Formula  Symmetry  Functional  Remark  Bulk modulus K [GPa]  measured
Be$_{4}$SeO$_{7}$  F$\bar{4}$3m  PET-OMat-S+D3(BJ) (machine-learned potential)  -  191  -
SnHgS$_{2}$  R3m  r²SCAN  -  33  -
GaAl$_{4}$Sb$_{5}$  R3m  PET-OMAD-S+D3(BJ) (machine-learned potential)  -  56  -
MgCaZn$_{3}$Se$_{5}$  Imm2  SevenNet-l3i5 (machine-learned potential)  -  48  -
Ba$_{2}$CoSi  R3m  GGA-PBEsol  -  20  -
W3Ge2Si4  C222  SevenNet-l3i5 (machine-learned potential)  -  216  -
Mn$_{2}$PdGe  P4/mmm  HSE  -  105  -
fluorite-type SrF$_{2}$  -  AFQMC  -  77  bulk modulus 69.87 GPa (fluorite, single crystal, from stiffness constants)
ZrVC  P21/m  PET-OMat-S (machine-learned potential)  doubtful: the cell is unstable against strain in DFT  130  -
Mg2Zn2STe3  Pmm2  SevenNet-0 (machine-learned potential)  -  43  -
LiLuC  F$\bar{4}$3m  PET-OMAD-S+D3(BJ) (machine-learned potential)  -  168  -
ZrNb$_{4}$  R$\bar{3}$m  HSE12  -  155  -
Ca$_{2}$SnTe$_{3}$  P$\bar{3}$m1  PET-OMat-S (machine-learned potential)  -  37  -
Zr$_{4}$TiGa  P4/mmm  PET-OMat-S (machine-learned potential)  -  91  -
Al$_{2}$SeSI$_{2}$  P$\bar{1}$  rVV10  doubtful: it relaxed to a cell whose proportions differ from the given one's by over 8%  17  -
Cd$_{2}$AsCl  I$\bar{4}$2d  GGA-PBEsol  -  35  -
Al$_{8}$CuIr$_{3}$  P422  PET-OMAD-S (machine-learned potential)  -  77  -
MgHfNi$_{2}$  Fm$\bar{3}$m  GGA-PBEsol  -  138  -
BaZnAl$_{3}$  I$\bar{4}$m2  GGA-PBEsol  -  55  -
FeTaF$_{6}$  Fm$\bar{3}$m  PET-OMat-S (machine-learned potential)  -  76  -
MgGa$_{2}$GeN$_{4}$  I$\bar{4}$2m  GGA-PBEsol  -  174  -
Ta4P4Te3Se  C2  GGA-PBEsol  doubtful: it relaxed to a cell whose proportions differ from the given one's by over 8%  123  -
Ta5MoPt2  P-4m2  GGA-PBEsol  -  249  -
GeSi7C8  F-43m  vdW-DF2  -  184  -